formula & space group & system & theory & result \\
\hline
Pd1 Y1 & Cmcm, #63 & +2.4% [010] uniaxial strain, lateral dimensions fixed & OFR2 & density of electronic states g(E) within roughly 0.2 eV on either side of the Fermi level 0.702 states/eV per atom; Fermi velocity averaged over the Fermi surface 4.646 10⁵ m/s; E(ε) − E(0) 5.149 meV atom⁻¹; uniaxial stress (tension positive) 3.103 GPa \\
C1 Ge2 Pb2 Sn1 & I-4m2, #119 & - & PBEsol & density of electronic states g(E) within roughly 0.2 eV on either side of the Fermi level 0.288 states/eV per atom; shear modulus (VRH average) 20.80 GPa; E_Hill 55.48 GPa; single-crystal elastic constant C11 77.48 GPa; single-crystal elastic constant C12 46.44 GPa; single-crystal elastic constant C13 44.50 GPa \\
Ag3Au5 & Amm2 & - & LDA & density of electronic states g(E) within roughly 0.2 eV on either side of the Fermi level 0.306 states/eV per atom \\
Ni2 Sc3 Zn1 & P4/mmm, #123 & biaxial ε∥ = +1.2%, (100) plane & WC & density of electronic states g(E) within roughly 0.2 eV on either side of the Fermi level 0.691 states/eV per atom \\